Simulation summary

chlorine-doped TiO₂ in the anatase (I41/amd) structure (Cl on 1.56% of O sites, 9.1×10²⁰ Cl atoms per cm³) (periodic array of neutral dopants, at the undoped r2SCAN lattice, site symmetry m) was studied in r2SCAN (remark: not checked against measurements; another form is close in energy, and other methods may prefer it), where its average Cl nearest-neighbor distance equals 2.372 Å, its d_min(Cl–NN) equals 2.311 Å, its maximum nearest-neighbour distance of Cl equals 2.494 Å, its Cl off-center displacement equals 0.73 Å, its average nearest-neighbor distance of the replaced atom in the undoped crystal equals 1.951 Å and its average relative lattice constant change expected on relaxing the supercell equals 0.260 %.